First-principles data

1. TiN(001)/a-HfO2/TiN(001) stack with 5.2 extra O atoms per nm², Ti atom (bonded to 5 N at 2.04 to 2.14 Å and 1 Cl at 2.42 Å; bonded to the added Cl; in the electrode's outer plane) at Cl on O's site (2.3 Å into the amorphous HfO2 from the electrode's outer plane) in a stack: LAK ΔSCF on r2SCAN geometries (remark: atoms' shifts narrowly missed their lab check; one small model of the interface; the stack has a lower, rebuilt form) core-level Ti 2p binding-energy shift (relative to the same atom without the defect) -0.37 eV